Calculated properties

At the PBE+D3(BJ) level, orthorhombic Mo3 S8 W1 (space group Imm2, No. 44) (under uniaxial strain of +0.75% in the [100] direction) shows a lattice parameter a of 3.173 Å, a b-axis lattice constant of 24.14 Å, a length of lattice vector c of 5.447 Å, a volumetric mass density of 5.795 g/cc, a mean nearest-neighbor separation of 2.399 Å and a shortest S nearest-neighbour distance of 2.397 Å.
According to PBEsol, monoclinic B1 In1 N4 Sc2 (space group Cm, No. 8) ((010) biaxial strain, ε = -1.5%) has a calculated minimum direct band gap of 1.070 eV.